Simulation summary

Q: What does r2SCAN give for Yb2AgPtSb2 (P-4m2)?
A: The ω_max(Γ) of the simulation cell is 154.2 cm⁻¹.

Q: What does r2SCAN give for LiAgGa2S4 (I-42m)?
A: The ω_max(Γ) of the simulation cell is 394.1 cm⁻¹.

Task: estimate the rVV10 result for InGaBi2S2 (Cm).
Answer: ω_max(Γ) of the simulation cell 260.7 cm⁻¹ and excess enthalpy over a mechanical mixture of C2/m InBiS and C2/m GaBiS 4.083 meV per atom

Q: What does PBEsol give for wurtzite-stannite Cu2CdGeS4 (Pmn21)?
A: The ω_max(Γ) of the simulation cell is 382.4 cm⁻¹.

Q: What does r2SCAN give for RbAu3Ge (R3m)?
A: The ω_max(Γ) of the simulation cell is 209.9 cm⁻¹.

Q: What does PBEsol give for CuScW2O8 (C2/c)?
A: The ω_max(Γ) of the simulation cell is 853.1 cm⁻¹.

Task: estimate the rVV10 result for SbAs3O2S4 (Cm).
Answer: ω_max(Γ) of the simulation cell 670.6 cm⁻¹

Q: What does PET-OMAD-S (machine-learned potential) give for Ti5Pb (P2/m)?
A: The ω_max(Γ) of the simulation cell is 249.3 cm⁻¹.